First-principles data

We ran rev-vdW-DF2 on the band of the O-H stretch of OH bonded to Si (one mode per cell) at the reacting site before the step Hf-O-H* + HfCl4 → Hf-O-HfCl3* + HCl (earlier: HfCl4 binds at O-H and loses Cl as HCl, then H2O replaces the grafted group's Cl with OH, releasing HCl (three times)) on alpha-cristobalite SiO2 (101) surface carrying 4.9 × 10¹⁴ single silanols/cm² (in-plane cell area of 1.6 nm²) (remark: not checked against measurements) and found that its infrared intensity (per cell, field normal to the surface) is 6.3 km/mol.